vdW-DF-cx gives Tl3TaS4 (I-43m) a formation energy of -0.7 eV per atom.
r²SCAN+rVV10 gives Cu2SiSe3 (Cc) a formation energy of -0.3 eV per atom.